Calculated properties

compound & space group & case & functional & remark & result \\
\hline
Ru₂PdNiGe₄ & #6 & - & GAM & - & DOS within ~0.4 eV of EF 0.401 states/eV per atom \\
CaRuO₃ & #182 & - & r²SCAN & - & DOS within ~0.4 eV of EF 0.566 states/eV per atom; isotropic shear modulus μ (Hill approximation) 55.93 GPa; Young's modulus E in the Hill approximation 145.1 GPa; c11 157.2 GPa; c12 85.38 GPa; c13 65.47 GPa \\
RuCo2CuAl4 & I4/mmm & (100) surface, 7.9 Å film & GGA-PBEsol & - & work function Φ 4.9 eV \\
PdAuIn₄ & #123 & (101)-oriented surface, 14.9 Å film & r2SCAN+D3(BJ)-ATM & - & surface formation energy 0.9 J/m^2 \\
TaNb₂VN₄ & #187 & Ti_V, 1 in 4 & MS-PBEl & - & DOS within ~0.4 eV of EF 0.271 states/eV per atom \\
CaMg₁₁Pd & #12 & neutral V_Mg (next to 1 Ca, 12 Mg and 1 Pd), 52-atom cell, from the pure elements & GGA-PBEsol & - & ΔEf 0.9 eV \\
Mg₂YPd₄Zn & #166 & neutral Y_Mg, 32-atom cell & r²SCAN & - & average displacement of first-nearest-neighbor atoms away from the defect site 0.086 Å; maximum host-atom displacement 0.451 Å \\
ZnSnBi2 & I-42d & In substituting for Sn, 1 in 8 & r²SCAN & - & substitutional energy -0.2 eV \\
LaMn3Ge2 & P63/mmc & (10-10) surface, 3.5 Å film & r²SCAN & - & net magnetization 2.1 Bohr magnetons per atom \\
Y₃NiAl₃ & #2 & - & GGA-PBEsol & - & DOS within ~0.4 eV of EF 0.854 states/eV per atom \\
Sr₂CaPbS₄ & #10 & Al_Pb, 16.7% Al & r2SCAN+rVV10 & - & total spin magnetic moment of the cell 1 Bohr magnetons; maximum atom-resolved spin moment 0.440 Bohr magnetons \\
Ni₆CuAgSnPb₁₁ & #6 & - & GGA-PBEsol & - & DOS within ~0.4 eV of EF 0.508 states/eV per atom; Ni₆Cu₂SnPb₁₁–Ni₆Ag₂SnPb₁₁ mixing energy (Pm endmembers as reference) 2.737 meV per atom \\
Sr3Lu4O9 & R3 & Y substituting for Lu (site 3 of 4), 1 in 8 & GGA-PBEsol & - & substitutional energy -0.1 eV \\
Pd₅Ag₇ & #12 & - & GGA-PBEsol & - & DOS within ~0.4 eV of EF 0.478 states/eV per atom \\
RhCu₅ & #65 & - & r²SCAN & - & formation enthalpy 0.0 eV atom⁻¹ \\
Ti6ZnBi & Pm-3 & In substituting for Bi, 1 in 4 & PET-OMAD-S (machine-learned potential) & - & substitutional energy 0.1 eV \\
Mg₆Ag₂Ga & #164 & neutral V_Mg (next to 4 Ag and 10 Mg), 36-atom cell & DFT-LDA & - & DOS within ~0.4 eV of EF 0.308 states/eV per atom \\
RuCo₂Ni & #156 & neutral Ru_Co (next to 9 Co and 3 Ni), 36-atom cell, from the pure elements & PET-OMat-S (machine-learned potential) & - & ΔEf 0.4 eV \\
alpha-SrSiO₃ & - & - & WC & - & calculated largest energy gap near the Fermi level 4.757 eV; calculated electronic gap between occupied and empty levels 4.757 eV \\
fluorite-type CoSi₂ & - & Cd_Si, 25% Cd & WC & - & DOS within ~0.4 eV of EF 0.591 states/eV per atom \\
Zr2Fe8SiGe3 & Amm2 & - & rVV10 & doubtful: it includes the strain energy of another functional's geometry & formation enthalpy -0.2 eV atom⁻¹ \\
BaYAgSSe₂ & #63 & neutral Y_Ag, 36-atom cell & HSE & doubtful: the moment doesn't fit the electron count, so bands are partly filled on this k-mesh & calculated largest energy gap near the Fermi level 2.207 eV; calculated electronic gap between occupied and empty levels 0.000 eV; total spin magnetic moment of the cell 1.25 Bohr magnetons; maximum atom-resolved spin moment 0.241 Bohr magnetons \\
ordered Mg₀.₂₅Hg₀.₇₅Te & #160 & (11-20)-oriented surface, 6.9 Å film & r²SCAN & - & mean NN distance 2.779 Å; distance between the top and bottom atomic planes of the slab 5.080 Å; minimum atomic pair distance r_min 2.739 Å \\
SnSiO3 & Cmcm & - & rev-vdW-DF2 & doubtful: the gap is so narrow that the bands may be inverted & conduction-band effective mass 0.23 m0 \\